Simulation summary

| formula | space group | experiment | method | result |
|---|---|---|---|---|
| Bi25O38 | P1 | - | r2SCAN shifted to the HSE06 gap | RI (long-wavelength limit) 2.30; optical dielectric constant 5.28; real refractive index (589 nm) 2.42; birefringence Δn at long wavelengths 0.020; birefringence (λ = 589 nm) 0.027; direct absorption onset at α = 1 μm⁻¹ 2.45 eV |
| Na3Sc(BO3)2 | No. 14 | - | r2SCAN shifted to the HSE06 gap | RI (long-wavelength limit) 1.66; optical dielectric constant 2.75; real refractive index (589 nm) 1.68; birefringence Δn at long wavelengths 0.067; birefringence (λ = 589 nm) 0.071; Abbe number 47 |
| In2NpCl4F2 | No. 12 | - | r2SCAN+rVV10 shifted to the HSE06 gap | RI (long-wavelength limit) 2.01; optical dielectric constant 4.03; real refractive index (589 nm) 2.10; birefringence Δn at long wavelengths 0.156; birefringence (λ = 589 nm) 0.184; direct absorption onset at α = 1 μm⁻¹ 2.78 eV |
| RbPbAs | No. 156 | - | r2SCAN+rVV10 shifted to the HSE06 gap | RI (long-wavelength limit) 3.30; optical dielectric constant 10.9; real refractive index (589 nm) 3.45; birefringence Δn at long wavelengths 0.435; birefringence (λ = 589 nm) 1.053; direct absorption onset at α = 1 μm⁻¹ 0.86 eV |
| LiPbCrO4 | No. 74 | - | r2SCAN+U shifted to the HSE06 gap | RI (long-wavelength limit) 2.16; optical dielectric constant 4.68; real refractive index (589 nm) 2.29; birefringence Δn at long wavelengths 0.095; birefringence (λ = 589 nm) 0.136; direct absorption onset at α = 1 μm⁻¹ 2.69 eV |
| C10H7Br3N2O | No. 2 | - | r2SCAN+rVV10 shifted to the HSE06 gap | RI (long-wavelength limit) 1.96; optical dielectric constant 3.82; real refractive index (589 nm) 2.07; birefringence Δn at long wavelengths 0.466; birefringence (λ = 589 nm) 0.597; Abbe number 9.3 |
| NaCd2ScCl8 | P2/m | - | r2SCAN+rVV10 shifted to the HSE06 gap | RI (long-wavelength limit) 1.83; optical dielectric constant 3.35; real refractive index (589 nm) 1.87; birefringence Δn at long wavelengths 0.040; birefringence (λ = 589 nm) 0.042; Abbe number 30 |
| Ca4ZrTi3Si4O20 | No. 2 | - | r2SCAN shifted to the HSE06 gap | RI (long-wavelength limit) 1.91; optical dielectric constant 3.64; real refractive index (589 nm) 1.95; birefringence Δn at long wavelengths 0.137; birefringence (λ = 589 nm) 0.158; Abbe number 30 |
| Ag2PdF4 | No. 139 | - | r2SCAN shifted to the HSE06 gap | RI (long-wavelength limit) 1.79; optical dielectric constant 3.21; real refractive index (589 nm) 1.83; birefringence Δn at long wavelengths 0.059; birefringence (λ = 589 nm) 0.060; Abbe number 27 |
| Cs3Ca2PaSe6 | No. 12 | - | r2SCAN+rVV10 shifted to the HSE06 gap | RI (long-wavelength limit) 2.18; optical dielectric constant 4.76; real refractive index (589 nm) 2.30; birefringence Δn at long wavelengths 0.033; birefringence (λ = 589 nm) 0.051; Abbe number 12 |
| EuUO3 | Pnma | - | r2SCAN+U shifted to the HSE06 gap | RI (long-wavelength limit) 2.27; optical dielectric constant 5.14; real refractive index (589 nm) 2.73; birefringence Δn at long wavelengths 0.044; birefringence (λ = 589 nm) 0.037; direct absorption onset at α = 1 μm⁻¹ 2.12 eV |
| Na2Li(NH2)3 | No. 84 | - | r2SCAN shifted to the HSE06 gap | RI (long-wavelength limit) 1.61; optical dielectric constant 2.59; real refractive index (589 nm) 1.64; birefringence Δn at long wavelengths 0.014; birefringence (λ = 589 nm) 0.018; Abbe number 34 |
| Ba6BiP3 | No. 11 | - | r2SCAN shifted to the HSE06 gap+SOC | RI (long-wavelength limit) 2.86; optical dielectric constant 8.19; real refractive index (589 nm) 3.30; birefringence Δn at long wavelengths 0.064; birefringence (λ = 589 nm) 0.340; direct absorption onset at α = 1 μm⁻¹ 0.90 eV |
| C17H15BrO4 | No. 2 | - | r2SCAN+rVV10 shifted to the HSE06 gap | RI (long-wavelength limit) 1.73; optical dielectric constant 3.01; real refractive index (589 nm) 1.78; birefringence Δn at long wavelengths 0.262; birefringence (λ = 589 nm) 0.300; Abbe number 24 |
| Tl2Zr(PO4)2 | No. 147 | - | r2SCAN shifted to the HSE06 gap | RI (long-wavelength limit) 1.80; optical dielectric constant 3.25; real refractive index (589 nm) 1.84; birefringence Δn at long wavelengths 0.017; birefringence (λ = 589 nm) 0.021; Abbe number 33 |
| Ag2P2O5F2 | C2/c | - | r2SCAN+rVV10 shifted to the HSE06 gap | RI (long-wavelength limit) 1.67; optical dielectric constant 2.77; real refractive index (589 nm) 1.68; birefringence Δn at long wavelengths 0.051; birefringence (λ = 589 nm) 0.056; Abbe number 60 |
| o'-phosphoric anhydride | No. 62 | refractive index = 1.545 (orthorhombic, form of density 3.0 g/cm3); P2O5 (orthorhombic (metastable), Fdd2): size of the birefringence = 0.044 | r2SCAN+rVV10 shifted to the HSE06 gap | RI (long-wavelength limit) 1.63; optical dielectric constant 2.65; real refractive index (589 nm) 1.64; birefringence Δn at long wavelengths 0.052; birefringence (λ = 589 nm) 0.054; Abbe number 84 |
| Rb3PuO4(OH)2·H2O | No. 14 | - | r2SCAN shifted to the HSE06 gap | RI (long-wavelength limit) 1.74; optical dielectric constant 3.04; real refractive index (589 nm) 1.78; birefringence Δn at long wavelengths 0.124; birefringence (λ = 589 nm) 0.134; Abbe number 26 |
| Fr2H2Po | No. 15 | - | r2SCAN shifted to the HSE06 gap+SOC | RI (long-wavelength limit) 2.12; optical dielectric constant 4.50; real refractive index (589 nm) 2.41; birefringence Δn at long wavelengths 0.025; birefringence (λ = 589 nm) 0.044; direct absorption onset at α = 1 μm⁻¹ 2.57 eV |
| Cs2CeNp2S6 | No. 12 | - | r2SCAN+rVV10 shifted to the HSE06 gap | RI (long-wavelength limit) 2.21; optical dielectric constant 4.88; real refractive index (589 nm) 2.70; birefringence Δn at long wavelengths 0.375; birefringence (λ = 589 nm) 1.275; direct absorption onset at α = 1 μm⁻¹ 1.73 eV |
| K3YBi2Se6 | No. 12 | - | r2SCAN shifted to the HSE06 gap+SOC | RI (long-wavelength limit) 2.82; optical dielectric constant 7.93; real refractive index (589 nm) 3.69; birefringence Δn at long wavelengths 0.322; birefringence (λ = 589 nm) 0.863; direct absorption onset at α = 1 μm⁻¹ 2.11 eV |
| C7H12AgN5S3 | No. 2 | - | r2SCAN+rVV10 shifted to the HSE06 gap | RI (long-wavelength limit) 1.90; optical dielectric constant 3.62; real refractive index (589 nm) 1.95; birefringence Δn at long wavelengths 0.178; birefringence (λ = 589 nm) 0.200; Abbe number 25 |
| InIBr4 | No. 15 | - | r2SCAN+rVV10 shifted to the HSE06 gap | RI (long-wavelength limit) 2.01; optical dielectric constant 4.04; real refractive index (589 nm) 2.13; birefringence Δn at long wavelengths 0.568; birefringence (λ = 589 nm) 0.724; Abbe number 10 |
| Ga2SnI6 | No. 146 | - | r2SCAN+rVV10 shifted to the HSE06 gap | RI (long-wavelength limit) 2.35; optical dielectric constant 5.53; real refractive index (589 nm) 2.55; birefringence Δn at long wavelengths 0.019; birefringence (λ = 589 nm) 0.025; direct absorption onset at α = 1 μm⁻¹ 2.73 eV |